Computed values

[PBEsol] polar Pca2₁ phase of HfO2 with 3.12 cat.% Be and compensating vacancies on 1.56% of O sites, (111)-oriented film at -2% epitaxial strain, biaxial, one Hf31BeO63 special quasirandom structure, uniform switching in which polar layers become spacers and vice versa (remark: not checked against measurements): polarisation switching barrier = 48.7 meV per formula unit, E_reversed − E_initial (dopants fixed in place) = -5.1 meV per formula unit, switched charge density along c divided by two (P_s) = 51.8 μC cm⁻²
[HSE06 on r²SCAN+rVV10 geometries] polar orthorhombic (Pca21) Hf0.75Zr0.25O2 with Gd on 12.5% of the cation sites and compensating vacancies on 3.12% of the O sites, stress-free, one quasi-random Hf21Zr7Gd4O62 cell, uniform polarization reversal with oxygen crossing the cation planes, through Pbcm (remark: not checked against measurements): polarisation switching barrier = 195.8 meV per formula unit
[PBEsol] polar Pca2₁ phase of HfO2 with 12.5 cat.% Y and compensating vacancies on 3.12% of O sites, 0% biaxially strained (001) film, disorder represented by a single Hf28Y4O62 SQS, concerted polarization flip via Pbcm as the oxygens pass between cations from one side of their plane to the other (remark: not checked against measurements): polarisation switching barrier = 178.5 meV per formula unit, E_reversed − E_initial (dopants fixed in place) = 20.6 meV per formula unit, switched charge density along c divided by two (P_s) = 69.7 μC cm⁻²
[r²SCAN] polar orthorhombic (Pca21) ZrO2 with La on 6.25% of the cation sites and compensating vacancies on 1.56% of the O sites, (001) film at -2% biaxial strain, one quasi-random Zr30La2O63 cell, uniform polarization reversal with oxygen crossing the cation planes, through Pbcm (remark: not checked against measurements): polarisation switching barrier = 122.9 meV per formula unit, E_reversed − E_initial (dopants fixed in place) = 4.9 meV per formula unit, switched charge density along c divided by two (P_s) = 64.7 μC cm⁻²
[HSE06 on r²SCAN+rVV10 geometries] Zn and Si co-doped wurtzite Al0.67Sc0.33N (2.08% and 2.08% of cation sites, respectively), no applied stress, one quasirandom Al30Sc16SiZnN48 supercell, single-domain homogeneous reversal by way of the h-BN-type structure (remark: not checked against measurements): polarisation switching barrier = 85.8 meV per formula unit
[r²SCAN+rVV10] Zn and Mo co-doped wurtzite GaN (25% and 8.33% of cation sites, respectively), zero stress, single Ga32Zn12Mo4N48 SQS, lowest-energy unconstrained switching path found, 48 f.u. reversed (remark: not checked against measurements; an electronic state is unsure; a structure has almost no gap, so the k-mesh may be too coarse): polarisation switching barrier = 100.5 meV per formula unit
[r²SCAN+rVV10] polar orthorhombic (Pca21) ZrO2 with La on 6.25% of the cation sites, Sc on 6.25% of the cation sites and compensating vacancies on 3.12% of the O sites, stress-free, one quasi-random Zr28La2Sc2O62 cell, uniform polarization reversal with oxygen crossing the cation planes, through Pbcm (remark: not checked against measurements; a more distorted form of the stress-free polar phase is lower): polarisation switching barrier = 125.4 meV per formula unit, E_reversed − E_initial (dopants fixed in place) = -8.0 meV per formula unit, switched charge density along c divided by two (P_s) = 68.0 μC cm⁻²
[HSE06 on r²SCAN+rVV10 geometries] cation-deficient wurtzite AlN with 2.08% of cation sites vacant to compensate Zr on 6.25% of cation sites, (0001) film, biaxial strain ε = -1%, one Al44Zr3N48 quasirandom cell, lowest-lying unconstrained +P to −P path found, 48 f.u. (remark: not checked against measurements): polarisation switching barrier = 72.8 meV per formula unit
[HSE06 on r²SCAN+rVV10 geometries] Ca,Nb-codoped polar orthorhombic ZrO2 (Pca2₁) with 3.12% Ca and 6.25% Nb on the cation sites, fully relaxed, one Zr29Nb2CaO64 SQS, uniform switching through the tetragonal P4_2/nmc structure (remark: not checked against measurements): polarisation switching barrier = 33.9 meV per formula unit
[r²SCAN] polar Pca2₁ phase of Hf0.5Zr0.5O2 with 12.5 cat.% Cr and compensating vacancies on 3.12% of O sites, zero external stress, single Hf14Zr14Cr4O62 SQS cell, concerted ferroelectric switching by O migration across the cation layers via Pbcm (remark: not checked against measurements): polarisation switching barrier = 195.7 meV per formula unit, E_reversed − E_initial (dopants fixed in place) = 23.8 meV per formula unit, switched charge density along c divided by two (P_s) = 79.2 μC cm⁻²
[LDA] polar orthorhombic (Pca21) ZrO2 with In on 6.25% of the cation sites and compensating vacancies on 1.56% of the O sites, (001) film at -2% biaxial strain, one quasi-random Zr30In2O63 cell, uniform polarization reversal through the tetragonal structure (remark: not checked against measurements): polarisation switching barrier = 23.6 meV per formula unit, E_reversed − E_initial (dopants fixed in place) = -0.4 meV per formula unit, switched charge density along c divided by two (P_s) = 56.6 μC cm⁻²
[HSE06 on r²SCAN+rVV10 geometries] Ba,Nb-codoped polar orthorhombic ZrO2 (Pca2₁) with 6.25% Ba and 12.5% Nb on the cation sites, zero external stress, single Zr26Nb4Ba2O64 SQS cell, concerted ferroelectric switching by O migration across the cation layers via Pbcm (remark: not checked against measurements): polarisation switching barrier = 92.6 meV per formula unit
[LDA] wurtzite ZnO with Na on 8.33% of the cation sites and compensating vacancies on 4.17% of the O sites, stress-free, one quasi-random Zn44Na4O46 cell, uniform polarization reversal through the layered hexagonal structure (remark: not checked against measurements): polarisation switching barrier = 92.4 meV per formula unit, E_reversed − E_initial (dopants fixed in place) = -4.3 meV per formula unit, switched charge density along c divided by two (P_s) = 81.6 μC cm⁻²
[r²SCAN] polar orthorhombic (Pca21) ZrO2 with Zn on 6.25% of the cation sites and Mo on 6.25% of the cation sites, stress-free, one quasi-random Zr28Zn2Mo2O64 cell, lowest unconstrained path found for polarization reversal in 32 formula units (remark: not checked against measurements; the saddle is unconfirmed; its saddle is one of uniform reversal): polarisation switching barrier = 3.1 meV per formula unit
[r²SCAN] polar orthorhombic (Pca21) ZrO2 with Al on 6.25% of the cation sites and Cl on 3.12% of the anion sites, stress-free, one quasi-random Zr30Al2O62Cl2 cell, uniform polarization reversal with oxygen crossing the cation planes, through Pbcm (remark: not checked against measurements): polarisation switching barrier = 136.7 meV per formula unit, E_reversed − E_initial (dopants fixed in place) = 0.3 meV per formula unit, switched charge density along c divided by two (P_s) = 76.2 μC cm⁻²
[LDA] Zn and Ti co-doped wurtzite GaN (16.7% and 16.7% of cation sites, respectively), (0001) film, biaxial strain ε = -2%, one Ga32Zn8Ti8N48 quasirandom cell, lowest-lying unconstrained +P to −P path found, 48 f.u. (remark: not checked against measurements): polarisation switching barrier = 108.4 meV per formula unit
[r²SCAN] Ca,Nb-codoped polar orthorhombic HfO2 (Pca2₁) with 3.12% Ca and 6.25% Nb on the cation sites, no applied stress, Hf29Nb2CaO64 quasirandom supercell (one configuration), homogeneous reversal via polar-spacer layer interchange (remark: not checked against measurements; another path to the same state is lower): polarisation switching barrier = 55.6 meV per formula unit
[HSE06 on r²SCAN+rVV10 geometries] wurtzite GaN with Be on 4.17% of the cation sites and Sn on 4.17% of the cation sites, stress-free, one quasi-random Ga44Be2Sn2N48 cell, uniform polarization reversal through the layered hexagonal structure (remark: not checked against measurements): polarisation switching barrier = 464.2 meV per formula unit
[LDA] Ba,W-codoped polar orthorhombic HfO2 (Pca2₁) with 3.12% Ba and 3.12% W on the cation sites, zero external stress, single Hf30BaWO64 SQS cell, concerted ferroelectric switching by O migration across the cation layers via Pbcm (remark: not checked against measurements): polarisation switching barrier = 146.5 meV per formula unit, E_reversed − E_initial (dopants fixed in place) = 0.0 meV per formula unit, switched charge density along c divided by two (P_s) = 67.1 μC cm⁻²
[LDA] C-doped Pca2₁ Hf0.5Zr0.5O2 with C substituting on 1.56% of the anion sublattice and compensating O vacancies on 1.56% of O sites, zero external stress, single Hf16Zr16CO62 SQS cell, concerted ferroelectric switching by O migration across the cation layers via Pbcm (remark: not checked against measurements): polarisation switching barrier = 171.7 meV per formula unit, E_reversed − E_initial (dopants fixed in place) = -3.3 meV per formula unit, switched charge density along c divided by two (P_s) = 74.0 μC cm⁻²
[PBEsol] Zn and Zr co-doped wurtzite GaN (8.33% and 8.33% of cation sites, respectively), uniform switching path through layered-hexagonal, (0001) film, ε_biax = 0%, one quasirandom Ga40Zn4Zr4N48 cell (remark: not checked against measurements): polarisation switching barrier = 423.5 meV per formula unit, E_reversed − E_initial (dopants fixed in place) = -0.1 meV per formula unit, switched charge density along c divided by two (P_s) = 126.6 μC cm⁻²
[r²SCAN+rVV10] polar orthorhombic (Pca21) ZrO2 with Nd on 6.25% of the cation sites and compensating vacancies on 1.56% of the O sites, (001) film at 0% biaxial strain, one quasi-random Zr30Nd2O63 cell, lowest unconstrained path found for polarization reversal in 32 formula units (remark: not checked against measurements): polarisation switching barrier = 25.0 meV per formula unit
[HSE06 on r²SCAN+rVV10 geometries] BeO (wurtzite), Mg content 16.7% of cation sites, zero stress, single Be40Mg8O48 SQS, lowest-energy unconstrained switching path found, 48 f.u. reversed (remark: not checked against measurements): polarisation switching barrier = 35.4 meV per formula unit
[r²SCAN] GaN (wurtzite), In content 8.33% of cation sites, uniform switching path through layered-hexagonal, (0001) film, ε_biax = +3%, one quasirandom Ga44In4N48 cell (remark: not checked against measurements): polarisation switching barrier = 427.9 meV per formula unit, E_reversed − E_initial (dopants fixed in place) = 0.0 meV per formula unit, switched charge density along c divided by two (P_s) = 120.2 μC cm⁻²